{"formula": "bare Mo(110) vs. a-SiO₂ (4.1 OH/nm²)", "case": "initial uptake of Mo(CO)6 after the inhibitor aniline (100 Pa; a full layer wherever it stays), precursor pressure of 10 Pa", "xc": "transition-state theory on rev-vdW-DF2//r2SCAN+rVV10 (no better than guessing on published processes)", "remark": "this method missed its lab check on sticking probabilities; first steps on ideal surfaces, not a film's selectivity; one patch of a glass that a learned potential made; the slab has a lower form; this approach missed its lab check on selectivity; uptake on Mo(110) may be too low", "log10 of the uptake rate on Mo(110) over that on SiO2 (150 °C)": -7.6, "log10 of the uptake rate on Mo(110) over that on SiO2 (250 °C)": -6.8, "log10 of the uptake rate on Mo(110) over that on SiO2 (350 °C)": -6.4}